Simulation summary

Within r2SCAN+rVV10, a polar o-phase (Pca21) Hf0.5Zr0.5O2 (111) film with 5 layers of metal ions and vacuum on both sides (c as the polar axis, Hf and Zr alternating plane by plane, 45 Å² slab cell with 1 × (F replacing O on its negative face plus F⁻ added on its positive face)) (remark: not checked against measurements) is found to have a mean bond length of F bound to 1 cation (at the polarization's positive face) of 1.97 Å, a mean Bader charge of F bound to 1 cation (at the polarization's positive face) of -0.74 e, a mean cation–O bond length for 2-coordinate O on the positively polarized surface of 1.99 Å, a ⟨q_Bader⟩ of O_2c at the positive polar surface of -1.24 e, a mean cation–O bond length for 3-coordinate O on the positively polarized surface of 2.17 Å and a ⟨q_Bader⟩ of O_3c at the positive polar surface of -1.33 e. Within one-shot HSE06 on r2SCAN+rVV10 orbitals and geometries, a free-standing (101) slab of tetragonal (P42/nmc) HfO2 with 6 cation layers (indexed on a 3.6 × 3.6 × 5.2 Å cell, 1×2 cell, bare, doped with 2 La for Hf and 1 O vacancy per 89 Å² cell, dopants in the second cation layer) (remark: the same calculation in r2SCAN+rVV10 missed its lab check; the doped film is only metastable; the doped film is only metastable with the dopants in the middle) is found to have an E_seg vs. slab center (negative favors segregation) of -0.592 eV per La. Within r2SCAN, C on O's site next to interstitial H in beta-Ga2O3 (C2/m) (charge +3, at a 3-fold site of O, C1 but nearly Cs symmetry, local vibrational mode: the highest of 5, mainly a stretch of C-H) is found to have a ν_anh(0→1) of the uncoupled mode of 2935 cm^-1, a first-overtone band position including anharmonicity of 5746 cm^-1, an anharmonic fundamental frequency with H replaced by D of 2179 cm^-1, an anharmonicity-corrected H/D isotopic wavenumber ratio of 1.347 and a percentage change in wavenumber from harmonic to anharmonic of -4.1 %. Within r2SCAN+rVV10, (dimethylamino)trimethylsilane adsorbed on amorphous Si3N4 with 4.3 NH2 and 4.3 NH per nm² (1.16 nm² cell) (remark: one patch of a glass that a learned potential made; the slab has a lower form) is found to have a d(N_ads–H_surf), shortest of 2.12 Å and a Bader net charge of the adsorbate of 0.01 e. the 180° domain wall on the (21-30) plane in wurtzite ZnO (IDB* model, kink interval 2½ cells, step mechanism: kink motion, biaxial strain (in the plane perpendicular to the polarization axis): +5%) was studied in r2SCAN+rVV10, where its Zn mean bond length (domain interior) equals 2.003 Å, its l_av(Zn), domain wall equals 2.009 Å and its average Zn bond length at the saddle point of domain-wall motion equals 2.014 Å. wurtzite AlN alloyed with Ca and Ti at 16.7% and 16.7% of the cation sites, respectively ((0001) film, +1% biaxial strain, one Al32Ca8Ti8N48 SQS, single-domain) was studied in r2SCAN+rVV10 (remark: not checked against measurements), where its C11 equals 279 GPa, its C12 equals 127 GPa, its C13 equals 111 GPa, its C33 equals 224 GPa and its C44 equals 90 GPa. The reaction Si-O + HCl → Si-Cl + H-O of one molecule with one Si-O bond in amorphous silicon oxycarbide with 9% C and no H (modelled as Si42C10O64) (at one 1.7 Å bond picked for a low transition state, with the attacked Si bonded to 3 O and 1 C, and the leaving O to 2 Si at an angle of 125° to the bond, before the molecule comes) was studied in r2SCAN+rVV10 (remark: the glass is a bond-switching model), where its net Bader charge of the silicon atom under attack equals 3.09 e and its Bader charge on the leaving O atom equals -1.61 e. Within PBE0-D3(BJ)//ωB97X-D3(BJ), the reactant adduct of the vapor-phase abstraction step ZrCl4 + SiCl3 → ZrCl3 + SiCl4 (spin multiplicity 2) (remark: not checked against measurements) is found to have a ΔH(298 K) relative to separated reactants of -25.6 kJ/mol. Within r2SCAN+rVV10//rev-vdW-DF2, Si3H8(ads) on the mixed Si–Ti termination of C54-TiSi2(131) (unit cell edges a < b < c) (remark: the same calculation in rev-vdW-DF2 missed its lab check) is found to have an adsorption energy, with more negative values meaning stronger binding of -2.44 eV and a ΔE_f [SiH4(g)/H2(g) reference] of -2.26 eV. Within PBEsol (partly with r2SCAN force constants) + T-matrix and Boltzmann transport, substitutional silver in c-silicon (1×10²⁰ cm⁻³ of defects in the +1 charge state, neglecting phonon-carrier scattering) (remark: the same calculation in r2SCAN missed its lab check on dopants that give free carriers; rough, as its electronic state depends on the k-points; the force constants are rough; sensitive to a small gap between the defect's levels) is found to have an average phonon-defect scattering rate at 1 THz of 6.4 ns⁻¹, an average phonon-defect scattering rate at 1.5 THz of 270 ns⁻¹, an average phonon-defect scattering rate at 2 THz of 240 ns⁻¹, an average phonon-defect scattering rate at 3 THz of 200 ns⁻¹, an average phonon-defect scattering rate at 4 THz of 140 ns⁻¹ and an average phonon-defect scattering rate at 6 THz of 120 ns⁻¹. the reaction BH2* → BH* + H* on Mo(110) was studied in optB88-vdW//rev-vdW-DF2 (remark: not checked against measurements), where its ΔE_r (each adsorbed species calculated separately) equals 0.12 eV. Within r2SCAN+rVV10, polar orthorhombic (Pca21) HfO2 with Ca on 6.25% of the cation sites and compensating vacancies on 3.12% of the O sites ((001) film at -2% biaxial strain, one quasi-random Hf30Ca2O62 cell) is found to have a mass per unit volume of 10.238 g/cc and an effective polar phonon wavenumber of 321 cm^-1. Within RPBE//rev-vdW-DF2, cyclo[CH2CHCHCHCHCH] adsorbed on Si-terminated hexagonal MoSi2(10-11) (remark: the same calculation in rev-vdW-DF2 missed its lab check) is found to have a ΔE_f [CH4(g)/H2(g) reference] of 7.73 eV. Within PBEsol on r2SCAN+rVV10 geometries, rutile TiO2 with 1 Sc for Ti and 1 Sb for Ti in 8 formula units (lowest arrangement found, stress-free, space group C2/m, the ideal rutile cell's axes a ≤ b) (remark: not checked against measurements) is found to have a site-averaged aa component of the Ti Born effective charge tensor of 5.95 e, an average Born effective charge of Ti along the b axis of 5.95 e, an average Born effective charge of Ti along the c axis of 6.87 e, a site-averaged aa component of the Sb Born effective charge tensor of 5.56 e, an average Born effective charge of Sb along the b axis of 5.56 e and an average Born effective charge of Sb along the c axis of 5.47 e. Within RPBE on r2SCAN geometries, a ruthenium substitutional on nitrogen in Nb4N3 (I4/mmm) (lowest of the nonequivalent sites, elemental-reference or zero-vacancy-energy bounds for the rich limits, equilibrium with other compounds disregarded) (remark: not checked against measurements) is found to have a Ru impurity formation energy in the Nb-rich limit, referenced to bulk Ru of 4.59 eV and a Ru impurity formation energy in the N-rich limit, referenced to bulk Ru of 6.42 eV. the loss of I⁻ from InI3 on gas-phase electron attachment to leave neutral InI2 was studied in r2SCAN-D4//ωB97X-D3(BJ) (remark: not checked against measurements), where its thermochemical onset at 0 K equals -0.51 eV. Within rev-vdW-DF2, the band of the symmetric N-C stretch of CH3 bonded to N (mixed with the rock of CH3 bonded to N; 2 modes per cell) at the reacting site after the step O-H* + HfCp(NMe2)3 → O-Hf(C5H5)(NMe2)2* + HNMe2 on alpha-cristobalite SiO2 (101) surface carrying 4.9 × 10¹⁴ single silanols/cm² (supercell cross-section 1.6 nm²) (remark: such values missed their lab check in r2SCAN+rVV10; the product may have lower forms) is found to have a mean harmonic wavenumber weighted by IR intensity of 921 cm^-1. the reaction NHCl2(g) → NHCl(g) + Cl(g) was studied in PBE0-D3(BJ)//ωB97X-D3(BJ) (remark: not checked against measurements), where its ΔE_diss(0 K) equals 1.95 eV. the reaction AlH(Me-amd)* → AlH* + Me-amd* on Al/Rh-terminated RhAl(110) (Me-amd: N,N'-dimethylacetamidinate) was studied in optB88-vdW//rev-vdW-DF2 (remark: this method puts whole depositions too far uphill), where its ΔE_r (each adsorbed species calculated separately) equals 0.93 eV. The reaction HfCl4 → HfCl3* + Cl* at a full inhibitor layer of trimethylamine (bound by NMe3 → C3H8N* + ½ H2; 3.2 per nm²) on bare Ru(0001) (1.57 nm² cell) was studied in r2SCAN+rVV10 (remark: the inhibitors move aside, over an unknown barrier), where its d(Hf–Cl) of the reacting pair at the TS equals 3.03 Å, its d(Hf–Ru) of the reacting pair at the TS equals 3.14 Å and its d(Cl–Ru) of the reacting pair at the TS equals 2.77 Å. Within r2SCAN+rVV10, a polar o-phase (Pca21) ZrO2 (111) film with 3 layers of metal ions and vacuum on both sides (polar c axis, in-plane lattice parameters relaxed, as-cut surface areas, clean surfaces, faces labeled by the as-cut polarization) (remark: not checked against measurements; the film left that phase as it relaxed, and what it became depends on the search; the k-mesh can miss a band edge) is found to have an IP of the P+ surface of 7.43 eV, an ionization potential of the negatively polarized surface of 7.43 eV, an electron affinity E_vac − E_C on the side with positive bound polarization charge of 2.93 eV, an electron affinity (EA) on the face with negative polarisation charge of 2.93 eV and a calculated electronic band gap (counting any surface states) of 4.50 eV. HCOOH(ads) → CHOH(ads) + O(ads) on the Rh(111) surface was studied in RPBE//rev-vdW-DF2 (remark: not checked against measurements), where its ΔE_r (each adsorbed species calculated separately) equals 0.47 eV. Within LC-ωPBE-D3(BJ)/SMD//B3LYP-D4, the reaction of the SiO2 model cluster SiF3-OSi(OH)3 with two molecules of HF in water that breaks the Si–O bond (1 M pre-complexed etchant, +3 explicit H2O, associative route, alternative to the lowest route found) (remark: this method missed its lab check) is found to have a Δ‡G at 25 °C (greatest increase from the reactants or any preceding local minimum) of 40.6 kJ/mol. the aqueous cleavage of the Si-N bond of Si(OH)3-NHCH3 (a cluster model of SiCN) by acid hydrolysis with H3O⁺ (3 further explicit waters, etchant at 1 mol/L, associative path) was studied in LC-ωPBE-D3(BJ)/SMD//B3LYP-D4 (remark: this method missed its lab check; ωB97M-V's Si-N barriers are far below those from measured etch rates), where its Δ‡G at 25 °C (greatest increase from the reactants or any preceding local minimum) equals 36.1 kJ/mol and its log10 k (Eyring, per bond, k in s⁻¹, 25 °C, 1 M etchant) equals 6.5. A beryllium substitutional on aluminum in wurtzite aluminum nitride (P63mc) (charge state -1, free-carrier scattering neglected, defect concentration 1 × 10²⁰ cm⁻³, directionally averaged) was studied in r2SCAN + T-matrix and Boltzmann transport (remark: this method missed its lab check on dopants that give free carriers; the defect's scattering is probably a little low), where its suppression of the phonon thermal conductivity at 300 K equals 24 % and its 300 K thermal resistivity rise due to defects equals 0.91 m K/kW. thermal ALD of TiAl on Al-terminated γ-TiAl(110) from Ti(N(CH3)2)2Cl2, then Al(CH3)3 (doses: 10 Pa for 2 s then 100 Pa for 10 s, with 5 s purges) was studied in a mean-field microkinetic model on RPBE//rev-vdW-DF2 (worse than guessing on published processes) (remark: this model missed its lab check; growth from the precursor alone may be false; the model has no sink for the precursor's carbon, so any that stays limits growth; saturation is unsure, as dense layers rebuild the surface; the cycles deposit an excess of the co-reactant's metal, with solid C favoured; the co-reactant alone keeps depositing its own metal), where its net growth per cycle of aluminum at a deposition temperature of 400 °C equals 5.6 atoms/nm² and its net growth per cycle of titanium at a deposition temperature of 400 °C equals 0.00 atoms/nm². the loss of one H atom from adsorbed N2H4 to the Ir(111) surface, leaving NH2NH* and H*, at a fluorine precoverage of 13.6 atoms per nm² (cell cross-section 1.03 nm^2) was studied in harmonic transition-state theory on RPBE//rev-vdW-DF2, where its log10(k_f/s⁻¹) at 200 °C equals -9.9, its log10(k_f/s⁻¹) at 300 °C equals -5.8, its log10(k_f/s⁻¹) at 400 °C equals -2.9 and its lg(k_rev/s⁻¹) at 300 °C, site-normalised, unit coverages equals 1.7. the loss of H⁻ from (CH2SiH3)2 on gas-phase electron attachment to leave neutral SiH3CH2CH2SiH2 (parent molecule: 1,4-disilabutane) was studied in ωB97M-V//ωB97X-D3(BJ) (remark: not checked against measurements), where its thermochemical onset at 0 K equals 3.19 eV. A Mo atom (bonded to 6 C, and to 2 Al of the surface) of intact adsorbed Mo(CO)6 on clean RuAl(110) (at a coverage of 1.00/nm²) was studied in r2SCAN on r2SCAN+rVV10 geometries (remark: at best metastable, as a reacted form is lower), where its ground-state q_Bader(Mo) equals 1.14 e, its q_Bader(Mo) with the core hole (hole charge included) equals 0.78 e and its Bader electrons gained by the adsorbate upon core-hole creation (overestimates the charge transfer) equals 0.95. the reaction CH2CH* → C2H2* + H* on N/Ti-terminated TiN(100) was studied in optB88-vdW//rev-vdW-DF2 (remark: not checked against measurements), where its ΔE_r (each adsorbed species calculated separately) equals 1.41 eV. the gas-phase ion-pair formation e⁻ + O2 → O⁺ + O⁻ + e⁻ (parent molecule: oxygen) was studied in ωB97M-V//ωB97X-D3(BJ) (remark: not checked against measurements; unsure, as CCSD(T) disagrees), where its thermochemical onset at 0 K equals 17.53 eV. Within PBEsol ΔSCF on r2SCAN+rVV10 geometries, a surface O atom (bonded to H and 3 Al; 0.1 Å below the adsorbate-free surface's top heavy atom) beside reacted HBr (split into Br (on Al) and H (on O)) on bare alpha-Al2O3 (0001) (at a coverage of 0.73/nm²) (remark: its lab check passed, but had no case like this; other products may be lower) is found to have an E_B(O 1s) (adsorbate-free surface E_vac = 0, calibrated to one experimental line) of 537.92 eV and an oxygen 1s core-electron binding energy shift (ΔCEBE) from the same level in the substrate of 2.46 eV.